Simulation summary

At the PBE+D3(BJ) level, AsMg6P3 [R-3m, No. 166] shows an electron effective mass of 0.12 m_e.
According to PBEsol, YIn2AlO6 (yttrium indium aluminum oxide) [R3, No. 146] (uniaxial strain ε = +0.8% along [0001]) has an electron effective mass of 0.30 m_e.
According to PBE, W2MoO9 [Cmmm] (+2% uniaxial strain along [100], other dimensions held) (remark: doubtful: the gap is so narrow that the bands may be inverted) has an electron effective mass of 0.23 m_e.
At the PBEsol level, C4Si3Sn [P-43m, No. 215] shows an electron effective mass of 0.60 m_e.
At the GLLB-SC level, In2GaP3 (indium gallium phosphide) [P3m1, No. 156] (uniaxial strain ε = +0.75% along [0001]) shows an electron effective mass of 0.10 m_e.
According to r2SCAN+D3(BJ)-ATM, CuAlTi2O6 [R3] (-2.25% biaxial strain in the (0001) plane) (remark: doubtful) has an electron effective mass of 2.93 m_e.
According to PBE, Li2VNbO6 [R3] (remark: doubtful) has an electron effective mass of 2.01 m_e.
At the r2SCAN+D3(BJ) level, Ga2AlP3 (gallium aluminum phosphide) [I-4m2, No. 119] (remark: doubtful) shows an electron effective mass of 0.37 m_e.
At the PBE level, orthorhombic tridymite (O2Si) [C222_1, No. 20] shows an electron effective mass of 0.55 m_e. In the lab, O2Si (amorphous) shows an electron mass of 0.5 m_e (film, tunnelling effective mass, thermally grown thin oxide, Fowler-Nordheim tunnelling).
At the PBE level, In2AlN3 (indium aluminum nitride) [P-3m1, No. 164] (8 GPa) shows an electron effective mass of 0.15 m_e.
At the PBE level, GeO4Zr [P-4m2, No. 115] shows an electron effective mass of 0.25 m_e.
At the PBE level, O4Se2Ti3 [C2, No. 5] (remark: doubtful) shows an electron effective mass of 1.41 m_e.
According to r2SCAN, CdZnTe2 (cadmium zinc telluride) [P3m1, No. 156] has an electron effective mass of 0.11 m_e.
At the LDA level, In3GaSe4 (indium gallium selenide) [P3m1, No. 156] (remark: doubtful: the gap is so narrow that the bands may be inverted) shows an electron effective mass of 0.06 m_e.
According to PBEsol, Sc4GaAl3N8 (scandium gallium aluminum nitride) [Pm, No. 6] (uniaxial strain ε = +2% along [100]) (remark: doubtful) has an electron effective mass of 0.24 m_e.
According to PBE+D3(BJ), H2KLiS2 [P-4m2, No. 115] (12 GPa) has an electron effective mass of 0.30 m_e.